First-principles data

| Crystal | Space group | Case | Theory | Remark | Average bond length at the dopant site (18 nearest neighbors) [angstrom] |
|---|---|---|---|---|---|
| B4Y | P4/mbm, no. 127 | Bi_Y, site fraction 1/8 | DFT-PBEsol | doubtful: the result may have an error that comes from the set-up or the analysis | 2.920 |